* Al$_{2}$GaN$_{3}$(100) surface [C2/m, #12], 12.3 Å thick layer: CHGNet 0.3.0 (machine-learned potential) surface energy 0.26 J/m²
* Ra2LuMoO6 [Fm-3m], (110) surface, 5.9 Å film: PET-MAD-S 1.6 (machine-learned potential) surface energy 1.25 J/m²
* W2B3 [Imm2], (100) surface, 9.1 Å film: PET-OMAD-S (machine-learned potential) surface energy 3.48 J/m²
* Rb$_{5}$Cl$_{4}$I(100) surface [C2/m, #12], 13.6 Å thick layer: DFT-r2SCAN surface energy 0.25 J/m²
* Ni$_{4}$Pd$_{4}$Rh(110) surface [I4/mmm, #139], 22.4 Å thick layer: optPBE-vdW (remark: doubtful: it includes the strain energy of another functional's geometry) surface energy 1.64 J/m²
* IrLa(10$\bar{1}$0) surface [P6$_{3}$/mmc, #194], 11.5 Å thick layer: DFT-r2SCAN surface energy 1.00 J/m²
* BaZn3Ga [I4mm], (100) surface, 4.5 Å film: r²SCAN+D3(BJ)-ATM+SOC surface energy 0.92 J/m²
* HfCu$_{2}$Se$_{3}$(110) surface [C2/m, #12], 11.2 Å thick layer: DFT-PBEsol surface energy 0.60 J/m²